| formula | space group | system | theory | remark | result |
|---|---|---|---|---|---|
| ordered Hf₀.₅Zr₀.₅O₂ | Pc | complex formed by Hf-site W and Hf-site Si (W_Hf–Si_Hf), polar orthorhombic phase, Hf and Zr in alternate (001) planes, charge -1, spin 3/2, about C1 symmetry, nucleus: O with 2 Zr at 2.00 to 2.14 Å and 1 W at 2.06 Å, 2.06 Å from the atom with the most spin | DD-PBE0 on HSE06 geometries | the sign means little, as η is near 1 | ¹⁷O quadrupole coupling constant 2.27 MHz |
| beta-Ga₂O₃ | C2/m | complex formed by Ga-site Li and O-site C (Li_Ga–C_O), charge +1, spin 1/2, on the Ga site with 6 O at a mean 2.00 Å and the O site with 4 Ga at a mean 2.01 Å, about Cs symmetry, nucleus: O with 3 Ga at 1.83 to 1.88 Å, 2.62 Å from the atom with the most spin | r²SCAN on HSE06 geometries | this charge is never the stable one | ¹⁷O quadrupole coupling constant 5.21 MHz; Voronoi atomic spin population ρ 0.038 electrons |
| hafnon (HfSiO₄) | - | complex formed by Si-site P and Hf-site La (P_Si–La_Hf), charge +1, spin 1/2, about C2v symmetry, nucleus: O with 1 Si at 1.62 Å, 1 Hf at 2.20 Å and 1 La at 2.29 Å, 2.64 Å from the atom with the most spin, mean of 2 alike | r²SCAN on HSE06 geometries | not a gapped ground state in this method | ¹⁷O quadrupole coupling constant 3.13 MHz; Voronoi atomic spin population ρ 0.114 electrons |
| C-type Y₂O₃ | - | complex formed by O-site N and Y-site Ca (N_O–Ca_Y), charge +1, spin 1/2, on the Y site with 6 O at a mean 2.28 Å, about C1 symmetry, nucleus: O with 4 Y at 2.27 to 2.33 Å, 2.89 Å from the atom with the most spin | r²SCAN on HSE06 geometries | - | ¹⁷O quadrupole coupling constant -1.01 MHz; Voronoi atomic spin population ρ 0.020 electrons |
| α-Al₂O₃ | - | Al-site Ru (Ru_Al), charge -2, spin 1/2, about C1 symmetry, nucleus: O with 3 Al at 1.75 to 1.86 Å and 1 Ru at 2.23 Å, 2.23 Å from the atom with the most spin | r²SCAN on HSE06 geometries | this charge is never the stable one | ¹⁷O quadrupole coupling constant 2.34 MHz; Voronoi atomic spin population ρ 0.068 electrons |
| monoclinic HfO2 | P21/c | Os on Hf's site, charge +3, spin 1/2, about C1 symmetry, nucleus: O with 1 Os at 1.96 Å and 2 Hf at 2.14 to 2.16 Å, 1.96 Å from the atom with the most spin | r²SCAN on HSE06 geometries | - | ¹⁷O quadrupole coupling constant -6.57 MHz; Voronoi atomic spin population ρ 0.026 electrons |
| rutile TiO₂ | - | Ti-site Co (Co_Ti), charge +2, spin 3/2, about Cs symmetry, nucleus: O with 3 Ti at 1.94 to 1.97 Å, 3.31 Å from the atom with the most spin, mean of 2 alike | r²SCAN on HSE06 geometries | a lower, rearranged state exists | ¹⁷O quadrupole coupling constant 1.31 MHz; Voronoi atomic spin population ρ 0.023 electrons |
| tetragonal SrTiO₃ | - | Ti-site Ag (Ag_Ti), charge -2, spin 1/2, about Ci symmetry, nucleus: O with 1 Ti at 1.84 Å, 1 Ag at 2.07 Å and 4 Sr at 2.61 to 2.94 Å, 2.07 Å from the atom with the most spin, mean of 2 alike | r²SCAN on HSE06 geometries | some of the distortion may be the host's own | ¹⁷O quadrupole coupling constant -3.33 MHz; Voronoi atomic spin population ρ 0.123 electrons |
| monoclinic ZrO₂ | P2₁/c | complex formed by interstitial O and O-site Cl (Oᵢ–Cl_O), charge -2, spin 1/2, on the O site with 3 Zr at a mean 2.09 Å, about C1 symmetry, nucleus: O with 3 Zr at 2.10 to 2.19 Å and 1 O at 2.37 Å, part of the defect, 3.4 Å from the atom with the most spin | r²SCAN on HSE06 geometries | - | ¹⁷O quadrupole coupling constant -1.64 MHz; Voronoi atomic spin population ρ 0.008 electrons |
| rutile SnO2 | P42/mnm | Ca on Sn's site, charge -1, spin 1/2, about Cs symmetry, nucleus: O with 3 Sn at 2.07 to 2.10 Å, 2.84 Å from the atom with the most spin, mean of 2 alike | r²SCAN on HSE06 geometries | - | ¹⁷O quadrupole coupling constant 5.79 MHz; Voronoi atomic spin population ρ 0.034 electrons |
| wurtzite GaN | P6₃mc | complex formed by N-site O and Ga-site Fe (O_N–Fe_Ga), charge 0, spin 2, about Cs symmetry, nucleus: O with 3 Ga at 1.96 to 1.98 Å and 1 Fe at 2.20 Å, part of the defect, 2.2 Å from the atom with the most spin | r²SCAN on HSE06 geometries | - | ¹⁷O quadrupole coupling constant 2.71 MHz; Voronoi atomic spin population ρ 0.048 electrons |
| rutile GeO2 | P42/mnm | Co on Ge's site, charge -2, spin 3/2, about D2h symmetry, nucleus: O with 3 Ge at 1.86 to 1.90 Å, 4.38 Å from the atom with the most spin, mean of 2 alike | r²SCAN on HSE06 geometries | - | ¹⁷O quadrupole coupling constant 7.38 MHz; Voronoi atomic spin population ρ 0.003 electrons |
| MgO | Fm-3m | Al on Mg's site next to Ti on Mg's site, charge +1, spin 1, about C2v symmetry, nucleus: O with 5 Mg at 2.08 to 2.12 Å and 1 Ti at 2.14 Å, 2.14 Å from the atom with the most spin, mean of 2 alike | r²SCAN on HSE06 geometries | the sign means little, as η is near 1 | ¹⁷O quadrupole coupling constant -0.55 MHz |
| hexagonal La₂O₃ | P-3m1 | complex formed by an O monovacancy and La-site Si (V_O–Si_La), charge 0, spin 1/2, on the O site with 4 La at a mean 2.39 Å, about Cs symmetry, nucleus: O with 4 La at 2.33 to 2.43 Å, 2.43 Å from the atom with the most spin, mean of 2 alike | r²SCAN on HSE06 geometries | this charge is never the stable one | ¹⁷O quadrupole coupling constant 0.90 MHz; Voronoi atomic spin population ρ 0.073 electrons |
| α-quartz SiO₂ | - | complex formed by O-site S and Si-site As (S_O–As_Si), charge 0, spin 1/2, about C1 symmetry, nucleus: O with 1 Si at 1.63 Å and 1 As at 1.75 Å, 3.2 Å from the atom with the most spin | r²SCAN on HSE06 geometries | - | ¹⁷O quadrupole coupling constant -7.31 MHz; Voronoi atomic spin population ρ 0.025 electrons |
| BN | F-43m | O on N's site next to a vacancy of B, charge -1, spin 1/2, about Cs symmetry, nucleus: O with 3 B at 1.52 Å, part of the defect, 2.82 Å from the atom with the most spin | r²SCAN on HSE06 geometries | - | ¹⁷O quadrupole coupling constant 8.36 MHz; Voronoi atomic spin population ρ 0.002 electrons |
| zincite (ZnO) | - | complex formed by an O monovacancy and Zn-site Cu (V_O–Cu_Zn), charge 0, spin 1/2, about Cs symmetry, nucleus: O with 1 Cu at 1.91 Å and 3 Zn at 2.00 Å, 1.91 Å from the atom with the most spin | r²SCAN on HSE06 geometries | this charge is never the stable one | ¹⁷O quadrupole coupling constant -3.10 MHz; Voronoi atomic spin population ρ 0.151 electrons |
| zircon (ZrSiO₄) | - | complex formed by Zr-site La and O-site F (La_Zr–F_O), charge +1, spin 1/2, about C1 symmetry, nucleus: O with 1 Si at 1.66 Å and 2 Zr at 2.21 to 2.30 Å, 2.26 Å from the atom with the most spin | PBEsol on HSE06 geometries | the defect's images may have set the spin's place; the sign means little, as η is near 1 | ¹⁷O quadrupole coupling constant 3.47 MHz |